Calculated properties

Within GGA-PBEsol, MoRu in P-6m2 is found to have a density of states within about 0.2 eV of the Fermi level of 0.912 states/eV per atom, a mean Fermi velocity of 4.981 10⁵ m/s and an energy relative to the Amm2 structure of -100.5 meV/atom. Within r2SCAN meta-GGA, ordered Si0.5Sn0.5 in Cm (+1.5% equibiaxial strain in (001)) (remark: doubtful: the average over energy may be far from the value at the Fermi level itself, and can even change the other way) is found to have a density of states within about 0.2 eV of the Fermi level of 0.032 states/eV per atom. Within PBE+D3, LaZn2 in P6/mmm is found to have a density of states within about 0.2 eV of the Fermi level of 0.844 states/eV per atom and a mean Fermi velocity of 3.983 10⁵ m/s. ordered W0.5Mo0.5Si2 in C2/m (shear strain of +3% between the [001] and [010] directions) was studied in PW91, where its density of states within about 0.2 eV of the Fermi level equals 0.082 states/eV per atom.